DFT results

| compound | space group | functional | DOS near EF (about ±0.4 eV) [states/eV per atom] |
|---|---|---|---|
| Sc2PdAg | Fm-3m | HISS | 0.538 |